Calculated properties

Within DD-r2SCAN, a missing Zn atom in sphalerite ZnSe (lowest-energy structure taken separately for each charge) (remark: not checked against measurements) is found to have a double acceptor level (-1/-2) above E_v of 0.81 eV, a rate of change with pressure of E_T − E_V for the (-1/-2) level of -10 meV/GPa and a shift per unit pressure of the (-1/-2) trap depth measured from the conduction band edge, E_C − E_T of 80 meV/GPa. Within RPBE//rev-vdW-DF2, the reaction MoCl4* + Al* → MoCl3* + AlCl* on Mo(321) precovered with 5.4 Al per nm² (1.11 nm² cell) (remark: the clean surface was searched harder than the layer; only an estimate, as no saddle converged) is found to have a coverage-induced shift of the transition-state energy from its clean-surface value, both relative to the gas phase of 1.83 eV. Within r2SCAN+rVV10, the etch step (*Ge)(*GeH)(*Si)SiH → the surface without it + SiH2(g) (SiH2 leaving, with its neighbour's H) on H/Si₀.₅Ge₀.₅(100)-(2×1) at a coverage of one H on each dimer atom (at the Si that starts bonded to H at 1.49, Si at 2.36, Ge at 2.40 and Ge at 2.45 Å, whose 2.40 Å bond breaks, whose 2.36 Å bond breaks, whose 2.45 Å bond breaks, 1.22 nm² cell) (remark: one random arrangement of the alloy; the saddle covers only part of the step) is found to have a zero-point vibrational energy correction to the barrier of -0.06 eV. amorphous solid Cu₂Al₃ (quenched from the melt, no thermal motion) was studied in LDA + Kubo-Greenwood on PBEsol geometries (remark: the same calculation in r2SCAN missed its lab check on glasses; a learned potential made the glass), where its ρ_0 equals 52.9 μΩ-cm. Within rev-vdW-DF2//r2SCAN+rVV10, the removal of one surface atom as SiBr(g) on adatom–rest-atom Si(111)(2×2) dosed from the pristine state to 2.0 adsorbed HBr per nm² (1.53 nm^2 surface supercell) (remark: not checked against measurements; a rebuilt layer, which a real surface needn't reach; an upper bound) is found to have a ΔE_removal at the most favorable site found, with any ligands drawn from the surface of 4.62 eV. SiHCl₃ adsorbed on the Si-terminated (112) surface of tetragonal WSi₂ precovered with Si at 14.5 nm⁻² (cell cross-section 1.24 nm^2) was studied in rev-vdW-DF2 (remark: this method missed its lab check on clean surfaces; an adsorbed state may be short-lived; the search may have missed a lower arrangement of the layer), where its ΔE_ads (negative for stable adsorption) equals -0.42 eV and its ΔΔE_ads vs. clean surface (positive = weaker binding) equals -0.02 eV. the gas-phase ligand-exchange reaction HfF₄ + SiH(CH₃)₃ → HfHF₃ + SiF(CH₃)₃ was studied in ωB97X-D3(BJ), where its length of the first reactant's hafnium–fluorine bond undergoing reaction equals 1.90 Å, its Mayer bond order in reactant 1 of the Hf–F bond involved in the reaction equals 0.98, its q(Hf) (Hirshfeld, reactant 1) equals 1.07 e, its reacting Si-H bond distance in reactant 2 equals 1.49 Å, its BO_Mayer(Si–H) of the reacting bond in reactant 2 equals 0.94 and its q_Hirshfeld(Si) in reactant 2 equals 0.36 e. Within LAK on r2SCAN geometries, an O atom (bonded to 2 In and 2 Ga at 1.83 to 2.50 Å) in amorphous InGaZnO_x (In/Ga/Zn molar ratio 1/2/1) (undefected host, quenched structure no. 7) (remark: such values missed their lab check; a learned potential made the glass) is found to have a ¹⁷O quadrupolar coupling constant C_Q of -3.13 MHz. Within RPBE on r2SCAN geometries, one impact of a neutral 25 eV Ar atom on hydroxylated monoclinic HfO2(001), with 7.6 bridging OH per nm², after adding 7.6 HF per nm² (incident along the normal, aimed at a point 0.1 Å from the highest Hf atom, on a line that passes 0.70 Å from F at the top and 1.99 Å from H at the top, slab at 0 K) (remark: not checked against measurements; a longer run might end differently; one trajectory, not a mean) is found to have an E(relaxed slab) + E(departed species at rest) − E(initial slab) − E(free projectile) of 0.77 eV. The etch step *AsH2 + *AsH → *As + AsH3(g) (AsH3 forming from AsH2 and a neighbouring AsH; once the site has reacted with 3 HCl) on clean GaAs(110) (supercell cross-section 1.35 nm²) was studied in r2SCAN+rVV10, where its As-H distance at the transition state (a bond that the reaction forms) equals 1.91 Å, its scissile As–H bond length in the transition structure equals 1.76 Å, its As···Ga distance in the TS, shorter of the two bonds that break equals 2.51 Å, its transition-state As-Ga bond length, longer of the two bonds broken equals 3.38 Å and its lower-bound value of the transition structure's imaginary frequency equals 746 cm⁻¹. The reaction GaCl(g) + NH2* → NH(GaHCl)* (insertion in a surface bond) at a surface Al atom on H/AlN(0001), with the reaction site excluded from the H coverage (three out of four top-layer atoms carry H, as does an Al next to the site, 1.00 nm² simulation cell) was studied in HSE06-D3(BJ)//r2SCAN+rVV10 (remark: not checked against measurements; a lower path may exist; other bonds change too; the surface rearranged as it relaxed), where its energy barrier of the reverse step equals 2.12 eV. an N vacancy near the interface of pseudomorphic Al₀.₂₅Ga₀.₇₅N on GaN(0001) (6.0 Å into the Al0.25Ga0.75N from interface 1, the Ga face, (0001), of GaN against Al0.25Ga0.75N, total charge +2, reaction: H in the N vacancy → the vacancy + H on a nearby anion) was studied in DFT-HSE06 (remark: one path at one site in one model; not checked against measurements), where its activation energy of the forward reaction equals 2.24 eV, its E_TS − E_FS equals 0.85 eV and its ΔE_rxn equals 1.39 eV.